r2SCAN meta-GGA run on amorphous ternary oxide containing indium and zinc in a mole ratio of 2 to 1, Zn atom (bonded to 4 O; 3.52 Å from the defect) at an O vacancy holding two H (charge +2; as one H on metal and a hydroxyl; the missing O was bonded to 4 In; nearest metals In at 1.9 Å, In at 2.4 Å, In at 2.5 Å, In at 2.9 Å and Zn at 3.5 Å) (remark: not checked against measurements; a learned potential made the glass; without the cell's charged background, about 0.2 eV higher per unit of positive charge; with the core hole its sign may differ) finished: Zn 1s binding energy shift in the initial-state approximation, relative to the Zn mean in the pristine film = -0.07 eV, Zn 1s BE shift (initial state only, same atom, defective minus pristine) = 0.03 eV
r2SCAN meta-GGA run on amorphous ternary oxide containing indium and zinc in a mole ratio of 1 to 5, Zn atom (bonded to 4 O; 3.46 Å from the defect) at an O vacancy (charge +2; the missing O was bonded to 4 Zn; nearest metals Zn at 2.1 Å, Zn at 2.4 Å, Zn at 2.5 Å, Zn at 3.1 Å and Zn at 3.2 Å) (remark: not checked against measurements; a learned potential made the glass; includes a lasting rearrangement of the glass; without the cell's charged background, about 0.2 eV higher per unit of positive charge; with the core hole its sign may differ) finished: Zn 1s binding energy shift in the initial-state approximation, relative to the Zn mean in the pristine film = 0.21 eV, Zn 1s BE shift (initial state only, same atom, defective minus pristine) = 0.29 eV